Simulation summary

[CCSD(T)//ωB97X-D3(BJ)] gas-phase conversion of TiI4 to Ti(NH2NH)I3 via protonolysis by N2H4 with release of HI (remark: the same calculation in ωB97M-V missed its lab check on activation energies; its basis overbinds saddles with such heavy atoms, so the barrier is probably too low): H(TS) − ΣH(isolated starting reactants) at 298 K for step 2 of 2 on the singlet path = -15.7 kJ mol⁻¹